First-principles data

Q: What does harmonic transition-state theory on rev-vdW-DF2 give for the loss of one H atom from adsorbed N<sub>2</sub>H<sub>4</sub> to the Mo(110) surface, leaving NH<sub>2</sub>NH* and H*, at an oxygen precoverage of 8.0 atoms per nm² (supercell area of 1.12 nm²) (remark: this method missed its lab check on clean surfaces' barriers; the barrier may be too high, as the path starts above the reactants' lowest state; any barrier to entering the layer is left out)?
A: The log10 of the reactive sticking probability at 300 °C, assuming no blocking by the layer is 0.0.